Simulation summary

RhSi4O10 [P4/ncc] by DD-r2SCANH → magnetization M 0.2 Bohr magnetons per atom
Al5 Mn2 Re1 [No. 38] by PBEsol → magnetization M 0.6 Bohr magnetons per atom
Co5 Mo1 Ti6 [No. 71] by PBEsol → magnetization M 0.2 Bohr magnetons per atom
Mn1 S2 [No. 136] by r2SCAN+SOC → magnetization M 0.0 Bohr magnetons per atom
Eu4 In3 Mg1 [No. 166], using the Ca4MgIn3 cell parameters by HSE06 → magnetization M 3.6 Bohr magnetons per atom
Al2 Bi3 O9 Ru1 [No. 164] by r²SCAN → magnetization M 0.1 Bohr magnetons per atom
Mo1 Se6 V1 W1 [No. 156], using the NbWMoSe6 cell parameters by r2SCAN+rVV10 → magnetization M 0.1 Bohr magnetons per atom
C2 Cr2 N3 V3 [No. 160] by PBEsol → magnetization M 0.4 Bohr magnetons per atom
Al2 Mn1 O6 Ti1 [No. 146], +1% biaxial (0001) strain at constant perpendicular cell length by HSE06 (remark: not the ground state) → magnetization M 0.5 Bohr magnetons per atom
CoIr4Fe3 [I4/mmm] by PBEsol (remark: doubtful) → magnetization M 0.8 Bohr magnetons per atom
V2Cu3Ni3 [Pmmm] by r²SCAN → magnetization M 0.6 Bohr magnetons per atom
Ni1 Pd5 [No. 189] by HSEsol → magnetization M 0.5 Bohr magnetons per atom
half-Heusler HoNiBi by HISS → magnetization M 1.2 Bohr magnetons per atom
MgTaCo6 [P4/mmm] by r²SCAN → magnetization M 0.9 Bohr magnetons per atom
Mg2Mn2S3Se [Cm], +3% uniaxial strain along [001] by PBEsol → magnetization M 0.0 Bohr magnetons per atom
Cr2FeGaN [P4/mmm], +2.4% biaxial strain in the (001) plane by LDA → magnetization M 0.3 Bohr magnetons per atom